When InLuKCsCl6 in R3 is calculated with PET-MAD-S 1.6 (machine-learned potential), the formation energy is -2.17 eV/atom.